Simulation summary

At the r2SCAN meta-GGA level, In7As2Sb5 in #160 shows a formation energy of -0.26 eV atom⁻¹.
According to DFT (PBEsol), MgZn5Se6 in #156 (remark: without LO-TO splitting) has a highest-frequency Γ mode without LO–TO splitting of 323 cm⁻¹.
At the MACE-MPA-0 (machine-learned potential) level, Sn4Ge2Si3C3 in P1 shows a Hill shear modulus of 29.31 GPa, a VRH-averaged elastic modulus E of 78.60 GPa, an ω_max(Γ) of the simulation cell of 492.1 cm⁻¹, an alloy formation enthalpy from the R3m parent compounds Ge2SiC and Sn2SiC of 7.051 meV per atom, a Voigt-Reuss-Hill Poisson ratio ν_VRH of 0.341 and an empirical Vickers hardness estimate of 4.425 GPa.
At the DFT (PBEsol) level, In4Bi in #164 (uniaxially strained by -0.8% along [1-100]) shows a lowest ω_opt(Γ) (< 0 if imaginary) of 19.27 cm⁻¹.
At the PET-OMAD-S (machine-learned potential) level, ordered AgZnInTe1.5Se1.5 in #1 shows a formation energy of -0.35 eV atom⁻¹.
At the mBEEF level, TiPdAg2 in #59 shows a computed VBM–CBM gap of 0.00 eV.
According to HSE03, Cd2Mg2SeTe3 in P3m1 has an average volume per atom of 32.8 Å^3/atom.
At the HSE06 hybrid DFT level, ZnAl2SnAs4 in #121 shows an electron band mass of 0.10 mₑ.
According to DFT (PBEsol), Ba3Rh6ZnCd2 in #12 (remark: doubtful: it relaxed to a cell whose proportions differ from the given one's by over 8%) has a compression modulus of 75 GPa.
At the r2SCAN meta-GGA level, ordered In0.25Ga0.75P in #38 shows an average volume per atom of 22.8 Å^3/atom.
According to DFT (PBEsol), MoNi2 in #63 has an elastic Debye temperature θD of 459.8 K.
According to r2SCANh, SrCaSb in #139 (pressurized to 2 GPa) (remark: doubtful) has a computed lowest direct band-gap energy E_dir of 0.711 eV.
According to r2SCAN meta-GGA, AlInWO6 in #149 ((10-10)-plane biaxial strain: -2%) has a lowest ω_opt(Γ) (< 0 if imaginary) of 106.5 cm⁻¹, an average high-frequency dielectric constant of 5.207 and a zero-frequency electronic refractive index (directional average) of 2.282.
At the r2SCAN meta-GGA level, AgInSn in #131 shows a ρ_calc of 7.654 g/cm³, an average nearest-neighbor distance of 2.887 angstrom, a lattice parameter along the a axis of 4.696 angstrom, a c of 6.718 angstrom and a ⟨dNN⟩ (Ag site, 8-fold coordination) of 2.887 angstrom.
According to DFT (PBEsol), SrAl2S4 in I422 has a lowest ω_opt(Γ) (< 0 if imaginary) of 61.59 cm⁻¹, an average high-frequency dielectric constant of 4.856, a zero-frequency electronic refractive index (directional average) of 2.204 and a ne − no of 0.122.
At the r2SCAN meta-GGA level, Ta2CrRh9 in #164 shows a ρ_calc of 13.07 g/cm³, an average nearest-neighbor distance of 2.706 angstrom, a lattice parameter along the a axis of 5.433 angstrom, a c of 6.658 angstrom and a ⟨dNN⟩ (Cr site, 12-fold coordination) of 2.712 angstrom.